Relaxed structures from a DFT study of CH2 adsorbed on Ru(0001) precovered with 2.9 PF3 per nm²

They can include metastable forms and reference structures, such as a clean host or a free molecule. Learned potentials proposed many of the starting structures, and made any amorphous part.

A slab (CF9H2P3Ru64), relaxed in rev-vdW-DF2 with the first 32 atoms held:
79
Lattice="10.8425 0 0 -5.4212 9.3898 0 0 0 22.5" pbc="T T F"
Ru 0 1.565 6
Ru 2.711 1.565 6
Ru 5.421 1.565 6
Ru 8.132 1.565 6
Ru -1.355 3.912 6
Ru 1.355 3.912 6
Ru 4.066 3.912 6
Ru 6.777 3.912 6
Ru -2.711 6.26 6
Ru 0 6.26 6
Ru 2.711 6.26 6
Ru 5.421 6.26 6
Ru -4.066 8.607 6
Ru -1.355 8.607 6
Ru 1.355 8.607 6
Ru 4.066 8.607 6
Ru 1.355 0.783 8.138
Ru 4.066 0.783 8.138
Ru 6.777 0.783 8.138
Ru 9.487 0.783 8.138
Ru 0 3.13 8.138
Ru 2.711 3.13 8.138
Ru 5.421 3.13 8.138
Ru 8.132 3.13 8.138
Ru -1.355 5.477 8.138
Ru 1.355 5.477 8.138
Ru 4.066 5.477 8.138
Ru 6.777 5.477 8.138
Ru -2.711 7.825 8.138
Ru 0 7.825 8.138
Ru 2.711 7.825 8.138
Ru 5.421 7.825 8.138
Ru -0.002 1.56 10.259
Ru 2.722 1.562 10.271
Ru 5.418 1.563 10.267
Ru 8.143 1.567 10.268
Ru -1.354 3.906 10.286
Ru 1.365 3.911 10.255
Ru 4.071 3.901 10.266
Ru 6.776 3.902 10.263
Ru -2.709 6.252 10.287
Ru 0.018 6.262 10.255
Ru 2.704 6.267 10.27
Ru 5.435 6.261 10.267
Ru -4.064 8.598 10.261
Ru -1.34 8.604 10.259
Ru 1.363 8.592 10.27
Ru 4.082 8.607 10.254
Ru 4.083 0.753 12.325
Ru 9.491 0.779 12.32
Ru -0.007 3.104 12.32
Ru 5.418 3.128 12.326
Ru 8.135 3.147 12.328
Ru 2.701 3.152 12.322
Ru 6.789 5.469 12.329
Ru -2.732 7.825 12.322
Ru 5.426 7.822 12.324
Ru 2.758 7.853 12.319
Ru 1.362 0.785 12.434
Ru 6.783 0.779 12.442
Ru 1.381 5.431 12.396
Ru -1.374 5.467 12.353
Ru 4.062 5.486 12.434
Ru -0.022 7.868 12.4
C 0.059 6.282 13.737
H -0.926 5.688 14.114
P 1.346 0.794 14.638
P 6.815 0.888 14.645
P 4.033 5.481 14.638
H 0.455 6.559 14.73
F 2.709 0.694 15.439
F 8.162 1.241 15.402
F 5.89 1.933 15.399
F 0.75 2.034 15.423
F 3.434 4.245 15.428
F 5.387 5.593 15.449
F 3.243 6.612 15.425
F -4.853 9.056 15.434
F 1.011 9.017 15.524

A slab (CF9H2P3Ru64), relaxed in rev-vdW-DF2 with the first 32 atoms held:
79
Lattice="10.8425 0 0 -5.4212 9.3898 0 0 0 22.5" pbc="T T F"
Ru 0 1.565 6
Ru 2.711 1.565 6
Ru 5.421 1.565 6
Ru 8.132 1.565 6
Ru -1.355 3.912 6
Ru 1.355 3.912 6
Ru 4.066 3.912 6
Ru 6.777 3.912 6
Ru -2.711 6.26 6
Ru 0 6.26 6
Ru 2.711 6.26 6
Ru 5.421 6.26 6
Ru -4.066 8.607 6
Ru -1.355 8.607 6
Ru 1.355 8.607 6
Ru 4.066 8.607 6
Ru 1.355 0.783 8.138
Ru 4.066 0.783 8.138
Ru 6.777 0.783 8.138
Ru 9.487 0.783 8.138
Ru 0 3.13 8.138
Ru 2.711 3.13 8.138
Ru 5.421 3.13 8.138
Ru 8.132 3.13 8.138
Ru -1.355 5.477 8.138
Ru 1.355 5.477 8.138
Ru 4.066 5.477 8.138
Ru 6.777 5.477 8.138
Ru -2.711 7.825 8.138
Ru 0 7.825 8.138
Ru 2.711 7.825 8.138
Ru 5.421 7.825 8.138
Ru -0.002 1.56 10.259
Ru 2.722 1.562 10.271
Ru 5.418 1.563 10.267
Ru 8.143 1.567 10.268
Ru -1.354 3.906 10.285
Ru 1.365 3.911 10.255
Ru 4.071 3.901 10.266
Ru 6.776 3.902 10.263
Ru -2.709 6.252 10.287
Ru 0.019 6.262 10.255
Ru 2.704 6.267 10.27
Ru 5.435 6.261 10.267
Ru -4.064 8.598 10.261
Ru -1.341 8.604 10.259
Ru 1.364 8.592 10.27
Ru 4.082 8.607 10.254
Ru 4.083 0.754 12.325
Ru 9.491 0.779 12.32
Ru -0.007 3.104 12.32
Ru 5.418 3.128 12.326
Ru 8.135 3.147 12.328
Ru 2.701 3.153 12.322
Ru 6.789 5.469 12.329
Ru -2.732 7.825 12.322
Ru 5.425 7.822 12.324
Ru 2.758 7.853 12.319
Ru 1.363 0.786 12.434
Ru 6.783 0.78 12.443
Ru 1.381 5.431 12.396
Ru -1.374 5.467 12.353
Ru 4.062 5.486 12.434
Ru -0.022 7.868 12.4
C 0.058 6.282 13.736
H -0.928 5.689 14.114
P 1.351 0.8 14.637
P 6.818 0.89 14.645
P 4.024 5.485 14.638
H 0.453 6.56 14.73
F 2.719 0.728 15.435
F 8.178 1.189 15.403
F 0.734 2.031 15.421
F 5.937 1.973 15.397
F 3.425 4.249 15.428
F 3.228 6.615 15.419
F -4.823 9.049 15.439
F 5.375 5.602 15.455
F 0.962 9.037 15.526

A slab (CF9H2P3Ru64), relaxed in rev-vdW-DF2 with the first 32 atoms held:
79
Lattice="10.8425 0 0 -5.4212 9.3898 0 0 0 22.5" pbc="T T F"
Ru 0 1.565 6
Ru 2.711 1.565 6
Ru 5.421 1.565 6
Ru 8.132 1.565 6
Ru -1.355 3.912 6
Ru 1.355 3.912 6
Ru 4.066 3.912 6
Ru 6.777 3.912 6
Ru -2.711 6.26 6
Ru 0 6.26 6
Ru 2.711 6.26 6
Ru 5.421 6.26 6
Ru -4.066 8.607 6
Ru -1.355 8.607 6
Ru 1.355 8.607 6
Ru 4.066 8.607 6
Ru 1.355 0.783 8.138
Ru 4.066 0.783 8.138
Ru 6.777 0.783 8.138
Ru 9.487 0.783 8.138
Ru 0 3.13 8.138
Ru 2.711 3.13 8.138
Ru 5.421 3.13 8.138
Ru 8.132 3.13 8.138
Ru -1.355 5.477 8.138
Ru 1.355 5.477 8.138
Ru 4.066 5.477 8.138
Ru 6.777 5.477 8.138
Ru -2.711 7.825 8.138
Ru 0 7.825 8.138
Ru 2.711 7.825 8.138
Ru 5.421 7.825 8.138
Ru -0.004 1.568 10.249
Ru 2.722 1.563 10.264
Ru 5.432 1.566 10.279
Ru 8.144 1.553 10.264
Ru -1.346 3.909 10.276
Ru 1.361 3.909 10.266
Ru 4.073 3.9 10.27
Ru 6.764 3.917 10.251
Ru -2.709 6.246 10.281
Ru 0.019 6.26 10.25
Ru 2.703 6.267 10.265
Ru 5.438 6.258 10.272
Ru -4.062 8.604 10.259
Ru -1.345 8.6 10.264
Ru 1.36 8.598 10.29
Ru 4.089 8.607 10.266
Ru 4.104 0.768 12.329
Ru 6.767 0.753 12.333
Ru 9.482 0.762 12.321
Ru 0.015 3.106 12.32
Ru 5.41 3.11 12.328
Ru 2.702 3.155 12.324
Ru -1.359 5.486 12.35
Ru 6.791 5.49 12.325
Ru -2.733 7.818 12.318
Ru 5.432 7.825 12.323
Ru 2.751 7.864 12.324
Ru 1.361 0.793 12.437
Ru 8.126 3.122 12.428
Ru 1.385 5.434 12.395
Ru 4.067 5.487 12.439
Ru -0.005 7.901 12.408
C 0.073 6.316 13.73
H -0.954 5.792 14.102
P 1.388 0.745 14.639
P 8.165 3.092 14.629
P 4.132 5.538 14.643
H 0.499 6.521 14.728
F 0.063 0.423 15.445
F 7.605 1.851 15.435
F -1.284 3.204 15.385
F 5.27 6.357 15.382
F -3.096 9.104 15.396
F 1.812 2.031 15.457
F 4.291 4.191 15.459
F 7.419 4.217 15.458
F 2.919 6.125 15.479

A slab (CF9H2P3Ru64), relaxed in rev-vdW-DF2 with the first 32 atoms held:
79
Lattice="10.8425 0 0 -5.4212 9.3898 0 0 0 22.5" pbc="T T F"
Ru 0 1.565 6
Ru 2.711 1.565 6
Ru 5.421 1.565 6
Ru 8.132 1.565 6
Ru -1.355 3.912 6
Ru 1.355 3.912 6
Ru 4.066 3.912 6
Ru 6.777 3.912 6
Ru -2.711 6.26 6
Ru 0 6.26 6
Ru 2.711 6.26 6
Ru 5.421 6.26 6
Ru -4.066 8.607 6
Ru -1.355 8.607 6
Ru 1.355 8.607 6
Ru 4.066 8.607 6
Ru 1.355 0.783 8.138
Ru 4.066 0.783 8.138
Ru 6.777 0.783 8.138
Ru 9.487 0.783 8.138
Ru 0 3.13 8.138
Ru 2.711 3.13 8.138
Ru 5.421 3.13 8.138
Ru 8.132 3.13 8.138
Ru -1.355 5.477 8.138
Ru 1.355 5.477 8.138
Ru 4.066 5.477 8.138
Ru 6.777 5.477 8.138
Ru -2.711 7.825 8.138
Ru 0 7.825 8.138
Ru 2.711 7.825 8.138
Ru 5.421 7.825 8.138
Ru 5.429 1.546 10.256
Ru 0.003 1.554 10.262
Ru 2.72 1.56 10.266
Ru 8.139 1.57 10.27
Ru -1.354 3.916 10.271
Ru 1.371 3.917 10.275
Ru 4.062 3.913 10.265
Ru 6.788 3.911 10.257
Ru 0.016 6.241 10.252
Ru 2.716 6.244 10.253
Ru -2.695 6.264 10.279
Ru 5.421 6.25 10.257
Ru -4.057 8.606 10.278
Ru -1.358 8.614 10.259
Ru 1.363 8.615 10.275
Ru 4.073 8.611 10.279
Ru 1.368 0.769 12.32
Ru 4.042 0.789 12.321
Ru 6.811 0.79 12.329
Ru 9.475 0.77 12.329
Ru 2.711 3.082 12.318
Ru 8.132 3.133 12.32
Ru -1.343 5.468 12.324
Ru 6.767 5.495 12.321
Ru -2.735 7.814 12.319
Ru 2.713 7.842 12.344
Ru 5.459 7.841 12.32
Ru 0.004 3.125 12.447
Ru 5.419 3.124 12.436
Ru 1.33 5.477 12.4
Ru 4.123 5.469 12.39
Ru -0.031 7.846 12.44
C 2.757 6.178 13.741
H 2.828 7.325 14.103
P -0.071 3.048 14.648
P 5.434 3.175 14.639
P -0.298 7.886 14.63
H 2.695 5.707 14.739
F -1.259 8.951 15.308
F 0.192 1.681 15.405
F 4.066 3.221 15.441
F -1.408 3.434 15.406
F 6.149 4.36 15.408
F -0.864 6.612 15.389
F 6.096 1.989 15.454
F 0.91 3.935 15.522
F 0.946 8.13 15.58

A slab (CF9H2P3Ru64), relaxed in rev-vdW-DF2 with the first 32 atoms held:
79
Lattice="10.8425 0 0 -5.4212 9.3898 0 0 0 22.5" pbc="T T F"
Ru 0 1.565 6
Ru 2.711 1.565 6
Ru 5.421 1.565 6
Ru 8.132 1.565 6
Ru -1.355 3.912 6
Ru 1.355 3.912 6
Ru 4.066 3.912 6
Ru 6.777 3.912 6
Ru -2.711 6.26 6
Ru 0 6.26 6
Ru 2.711 6.26 6
Ru 5.421 6.26 6
Ru -4.066 8.607 6
Ru -1.355 8.607 6
Ru 1.355 8.607 6
Ru 4.066 8.607 6
Ru 1.355 0.783 8.138
Ru 4.066 0.783 8.138
Ru 6.777 0.783 8.138
Ru 9.487 0.783 8.138
Ru 0 3.13 8.138
Ru 2.711 3.13 8.138
Ru 5.421 3.13 8.138
Ru 8.132 3.13 8.138
Ru -1.355 5.477 8.138
Ru 1.355 5.477 8.138
Ru 4.066 5.477 8.138
Ru 6.777 5.477 8.138
Ru -2.711 7.825 8.138
Ru 0 7.825 8.138
Ru 2.711 7.825 8.138
Ru 5.421 7.825 8.138
Ru -0.004 6.266 10.249
Ru -0.002 1.565 10.261
Ru 2.726 1.563 10.272
Ru 5.423 1.566 10.267
Ru 8.147 1.558 10.264
Ru -1.342 3.917 10.279
Ru 1.372 3.899 10.268
Ru 4.075 3.901 10.269
Ru 6.778 3.907 10.262
Ru -2.697 6.259 10.285
Ru 2.715 6.263 10.276
Ru 5.433 6.259 10.265
Ru -4.069 8.599 10.259
Ru -1.342 8.608 10.264
Ru 1.358 8.59 10.262
Ru 4.079 8.606 10.257
Ru 4.076 0.772 12.327
Ru 9.487 0.782 12.321
Ru -0.003 3.108 12.322
Ru 2.726 3.131 12.325
Ru 5.425 3.126 12.327
Ru 8.155 3.16 12.327
Ru 1.349 5.462 12.342
Ru 6.812 5.473 12.331
Ru -2.729 7.831 12.319
Ru 2.757 7.846 12.32
Ru 5.426 7.824 12.323
Ru 1.358 0.786 12.437
Ru 6.777 0.763 12.436
Ru -1.42 5.435 12.408
Ru 4.075 5.481 12.438
Ru -0.009 7.867 12.401
C -0.081 6.298 13.736
H 0.901 5.71 14.103
P 6.782 0.746 14.64
P 1.372 0.789 14.639
P 4.255 5.473 14.636
H -0.5 6.535 14.731
F 0.012 0.697 15.447
F 5.416 0.791 15.441
F 7.518 1.894 15.443
F 1.982 2.024 15.424
F 4.932 4.244 15.376
F 5.07 6.617 15.375
F 2.001 8.911 15.421
F -3.276 9.044 15.43
F 2.962 5.548 15.55
